First-principles data

At the r2SCAN+rVV10 level, the reaction HF(g) → HF(surface, split or whole) on GaN(0001), with NH2 on three in four of the top Ga atoms and NH3 on the rest, after adsorbing 3.8 HF per nm² (1.05 nm² cell) (remark: not checked against measurements; the polar slab has an unscreened field) shows a mean ΔE_rxn from zero up to this coverage of -1.45 eV and an average reaction energy from 1.9 per nm² to this coverage of -1.38 eV.